Simulation summary

With r²SCAN with HSE06 band edges, we obtain for Nb2AlC on InP(001) (remark: this method failed its lab check) an n-type Schottky barrier of 0.16 eV and a p-type Schottky barrier of 1.17 eV.